With r²SCAN, we obtain for Ba4AsS2 (Cmcm) (no spin) a bulk modulus of 32 GPa.
Calculations on CaV3O6 (P4_2/nmc) with r²SCAN+U yield a volume of 10.4 Å³ per atom.
With derived from the RPA on formation and cohesion (on r²SCAN's orbitals), we obtain for CaSc2H7 (I4/mmm) a formation energy per H atom by the RPA of -0.842 eV.
With G₀W₀@r²SCAN, we obtain for YAgTe2 (P-421m) a calculated excess of the least direct gap over the band gap by G0W0, before the exciton of 0.03 eV.
Calculations on a (001)-oriented ordered GaSn0.5Si0.5S3 surface (Fdd2) with r²SCAN+rVV10 yield a surface energy of 0.41 J/m².
With r²SCAN, we obtain for a (111)-oriented YZrFe4 surface (F-43m) a surface energy of 1.88 J/m².
With r²SCAN+DMFT at 600 K, we obtain for cubic BaMoO3 (double counting: following, bands: r2scan, kelvin: 600) a magnetic ions' share of the states at the poorer edge of the gap by DMFT, taken as 0 if there is no gap or a wide band sets it of 0.00 %.
Calculations on Ti4O3N (Pm-3m) with r²SCAN yield an energy of formation of -2.40 eV per atom.
With r²SCAN, we obtain for a (211)-oriented MnCu2Ag surface (Fm-3m) a work function of 4.20 eV.
Calculations on a (101)-oriented Ag2CdGeTe4 surface (I-4) with r²SCAN+rVV10 yield a surface energy of 0.38 J/m².
With r²SCAN, we obtain for the (11-20) surface of NiAs-type MnSb (P63/mmc) a work function of 4.53 eV.
Calculations on aluminum antimonide (AlSb) with diffusion Monte Carlo on cohesion (with LDA's fixed nodes, against r²SCAN+rVV10) yield a correction by diffusion Monte Carlo to the cohesive energy of -0.17 eV per atom.
With r²SCAN, we obtain for a (01-18)-oriented ZrNb3C4 surface (R-3m) a surface energy of 1.60 J/m².
With AFQMC on cohesion (with the RPA's size correction), we obtain for KSCN (Pbcm) a cohesive energy by AFQMC of 4.596 eV per atom and a share of the cohesive energy that comes from correlation of 39 %.
With r²SCAN, we obtain for a (121)-oriented perovskite YRuO3 surface a surface energy of 1.59 J/m².
With r²SCAN+U+rVV10, we obtain for Mn2GeI6 (P-31m) a net moment of 0.00 μB per atom.
Calculations on MgSc6Si2S14 (P3) with r²SCAN yield a volume of 18.8 Å³ per atom.
With r²SCAN, we obtain for a (211)-oriented ordered In0.75Al0.25P surface (I-42m) a surface energy of 0.95 J/m².
With r²SCAN, we obtain for a (105)-oriented Fe4Pt surface (I4/mmm) a surface energy of 2.17 J/m².
Calculations on Hf2CoIn (Fm-3m) with r²SCAN yield a volume of 18.8 Å³ per atom.
Calculations on Fe5Co3 (Im-3m) with PBEsol yield a density of 8.60 g/cm³, an energy above competing phases of -1 meV/atom and a states at Fermi level of 0.41 per eV per atom.
Calculations on CdCrO(PO4) (C2/c) with r²SCAN+U yield a density of 5.08 g/cm³ and an energy above competing phases of 36 meV/atom.
With r²SCAN, we obtain for MgNbH4 (P4/mmm) a net moment of 0.00 μB per atom.
With r²SCANh, we obtain for YInS3 (Pnma) a volume of 22.0 Å³ per atom.